First-principles data

formula & space group & theory & H adsorption energy (RPBE) [eV] \\
\hline
(301) Pd8Pb surface & I4/mmm & RPBE & -0.47 \\